Calculated properties

| Compound | Space group | System | Functional | Remark | Result | lab value |
|---|---|---|---|---|---|---|
| orthorhombic GeSnC | Ima2 | - | PBEsol | - | near-Fermi-level density of states (DOS, window half-width ≈ 0.2 eV) 0.371 states/eV per atom | - |
| triclinic ScTaO4 | P1 | - | MACE-MPA-0+D3(BJ) (machine-learned potential) | - | bulk modulus B 168 GPa | - |
| tetragonal GeS2 | I-42d | under uniaxial strain of +1.5% in the [001] direction | HSE06 | - | theoretical lowest direct band-gap energy E_dir 3.862 eV; strain energy per atom 0.331 meV per atom; uniaxial stress σ (positive in tension) 0.298 GPa | - |
| tetragonal La2InO2 | I4/mmm | +1.6% isotropic strain within the (001) plane | HSEsol | - | near-Fermi-level density of states (DOS, window half-width ≈ 0.2 eV) 0.665 states/eV per atom; strain energy per atom 4.498 meV per atom; mean in-plane stress σ_∥ (positive = tensile) 1.717 GPa | - |
| rhombohedral Ga4AlPN6 | R3 | - | r2SCAN | - | m_h* (harmonic average over directions) 1.243 m0; G_H 49.23 GPa; isotropic Young's modulus in the Voigt–Reuss–Hill (VRH) scheme 135.4 GPa; C11 304.9 GPa; C12 128.9 GPa | - |
| tetragonal Mn4Fe2GeSi | P-4m2 | - | TM | doubtful: it includes the strain energy of another functional's geometry | ΔH_f -0.36 eV atom⁻¹ | - |
| VPt2Se5Te | P3m1 | - | rVV10 | - | ΔH_f -0.37 eV atom⁻¹ | - |
| wolframite-type MgWO4 | - | - | QSGW | - | theoretical lowest direct band-gap energy E_dir 6.353 eV | band gap = 4.06 eV (wolframite, direct, optical absorption) |
| tetragonal MgLa2 | I4/mmm | - | BEEF-vdW | - | near-Fermi-level density of states (DOS, window half-width ≈ 0.2 eV) 1.419 states/eV per atom; Fermi velocity averaged over the Fermi surface 2.815 10⁵ m/s | - |
| monoclinic Sc5SiSeS3 | Cm | -1.2% isotropic strain within the (010) plane | HSE06 | - | average volume per atom 18.3 Å^3/atom | - |
| K2UBr6 | Fm-3m | - | LDA+U | - | magnetic moment 0.22 μ_B/atom | - |
| rhombohedral BiSbSe2Te | R-3m | - | PET-OMat-S+D3(BJ) (machine-learned potential) | - | C44 27.87 GPa; Voigt-Reuss-Hill Poisson ratio ν_VRH 0.279 | - |